Computed values

monoclinic InAg<sub>6</sub>Ni<sub>3</sub>Sb (Cm, #8)
functional: DFT-HSE06
calculated band gap: 0.00 eV

triclinic GaAlCa<sub>2</sub>O<sub>5</sub> (P1, #1)
functional: DFT-HSE06
calculated band gap: 4.71 eV

tetragonal aluminum nitride (AlN) (P4<sub>2</sub>/mnm, #136), (110) surface, 9.4 Å thin film
functional: AM05
calculated band gap: 2.30 eV
measured: bulk AlN (phase not stated): band gap = 6.2 eV (extrapolated to 0 K, Varshni fit)

TaW5As6 (Amm2)
functional: DFT-HSE06
calculated band gap: 0.00 eV

orthorhombic In<sub>2</sub>ZnPdPt<sub>2</sub>Hf<sub>3</sub> (Amm2, #38)
functional: r2SCAN+SOC
calculated band gap: 0.00 eV

(101)-oriented tetragonal CuRh<sub>5</sub> surface (P4/mmm, #123), 7.8 Å thin film
functional: DFT-HSE06
calculated band gap: 0.00 eV

AlTa<sub>2</sub>, thin film exposing the (101) face, around 10 angstroms thick, outermost aluminum swapped out for boron
functional: DFT-PBEsol
calculated band gap: 0.00 eV

HfNiAs<sub>2</sub>, thin film exposing the (100) face, ~10 Å thick, indexed on the ordered crystal's axes
functional: HSEsol
calculated band gap: 0.00 eV

monoclinic InFe<sub>2</sub>Y<sub>2</sub> (P2/m, #10)
functional: SOGGA11
calculated band gap: 0.00 eV

monoclinic PtSn<sub>4</sub>S<sub>8</sub>Se<sub>2</sub> (Cm, #8)
functional: r2SCAN+D3(BJ)
calculated band gap: 1.46 eV

monoclinic PtHf<sub>3</sub>S<sub>8</sub> (P2/m, #10)
functional: HSE12
calculated band gap: 2.10 eV

CsK2I3 (P-3m1)
functional: DFT-HSE06
calculated band gap: 4.83 eV